DFT results

[PBEsol] LiCd2GaTe4 (I-42m), at 1.5 GPa: calculated smallest direct gap = 1.388 eV
[PBEsol] Na2TiTeO6 (R3), -1.6% biaxial strain in the (0001) plane: calculated smallest direct gap = 2.826 eV
[r2SCAN] B7P2As3Sb2 (R3m), +1.2% biaxial strain in the (11-20) plane: calculated smallest direct gap = 1.361 eV
[DD-RSH-CAM] Cd4MgS5 (No. 119): calculated smallest direct gap = 3.033 eV